DFT results

gas-phase dissociative electron attachment e⁻ + GeMe3(NCO) → GeMe3⁻ + NCO / PBE0-D3(BJ)//ωB97X-D3(BJ) (remark: not checked against measurements) / thermochemical threshold energy at 0 K: 3.38 eV
gas-phase ion-pair formation e⁻ + HNsBu2 → NsBu2⁺ (rearranged) + H⁻ + e⁻, parent molecule: di-sec-butylamine / ωB97M-V//ωB97X-D3(BJ) (remark: not checked against measurements) / thermochemical threshold energy at 0 K: 7.65 eV
gas-phase dissociative ionization e⁻ + AlH(NEtMe2) → Al(NEtMe2)⁺ + H + 2 e⁻ / CCSD(T)//ωB97X-D3(BJ) (remark: not checked against measurements) / thermochemical threshold energy at 0 K: 7.73 eV
dissociative electron ionisation of an isolated As(O)H molecule into AsH⁺, atomic oxygen and 2 outgoing electrons / r2SCAN-D4//ωB97X-D3(BJ) (remark: not checked against measurements) / thermochemical threshold energy at 0 K: 14.36 eV